Computed values

RPBE//r2SCAN+rVV10 run on wurtzite-phase ZnO(10-10) after fluorination, at 11.9 F per nm², etch step *ZnF + HF(g) → *ZnF-F + H (on 1 O), where F is shared with Zn and Zn (HF splitting its H-F bond), r(Zn–O) 1.88, 1.93 and 1.99 Å, r(Zn–F) 2.05 Å in the initial state, 1.34 nm² cell (remark: not checked against measurements; a higher saddle may lie on the way; the saddle covers only a later part of the step; the saddle covers only part of the step; the surface is metastable, as it has a lower form) finished: activation energy of the reverse reaction = -0.16 eV
HSE06-D3(BJ)//r2SCAN+rVV10 with a ωB97M-V cluster correction run on (100)-oriented Si0.5Ge0.5 with a 2×1 surface whose dimer atoms each carry one Cl, etch step (*Si)GeCl3 → *SiCl + GeCl2(g) (GeCl2 leaving; once the site has reacted with 2 HCl), at the Ge initially coordinated to three Cl (2.15, 2.15, 2.15 Å) and one Si (2.43 Å), cleavage of its 2.15 and 2.43 Å bonds, 1.22 nm² surface cell (remark: r2SCAN+rVV10 missed its lab check on barriers; includes the strain of a crowded layer; may include the relief of strain in an etched pit; one random arrangement of the alloy) finished: E(TS) − E(adsorbed products) = 1.32 eV
r2SCAN+rVV10 run on hydrogen-terminated germanium (111) with one Ge-H bond per top-layer atom, etch step (*Ge)Ge(OH)3 + H2O(g) + NH3(g) → *GeH + Ge(OH)4(g) + NH3(g) (H2O breaking the last Ge-Ge back bond, with NH3 as the proton's relay; once the site has reacted with 2 H2O), simulation box with 1.25 nm² in-plane area (remark: this method missed its lab check on barriers; may include the relief of strain in an etched pit) finished: E(TS) − E(adsorbed products) = 0.68 eV
HSE06-D3(BJ)//r2SCAN+rVV10 run on hydroxylated β-Ga2O3(010) with a terminal-OH coverage of 5.8 per nm² and a bridging-OH coverage of 5.8 per nm², reaction O-In(NMe2)2* + H2O → O-In(NMe2)(OH)* + HNMe2 (co-reactant's ligand exchange; following O-H* + In(NMe2)3 → O-In(NMe2)2* + HNMe2; the grafted In is bonded to one O and two OH of the surface), slab model with a 1.37 nm² lateral cell (remark: r2SCAN+rVV10 missed its lab check on barriers; a barrierless path may exist; a higher saddle may lie on the way; the saddle covers only a later part of the step; the saddle covers only part of the step) finished: reverse activation barrier measured from the adsorbed final state = 0.00 eV